Formula & Symmetry & Case & Method & Defect formation energy E$_{f}$ (E$_{F}$ at midgap, most favorable chemical potentials) [eV] & Interstitial formation energy at mid-gap (elemental reference) [eV] \\
\hline
orthorhombic HfY$_{2}$O$_{5}$ & Cmcm, orthorhombic & Fe interstitial ($\mathrm{Fe_{i}}$) & the study of a defect (r2SCAN, against HSE06's band edges) & 1.32 & 1.32 \\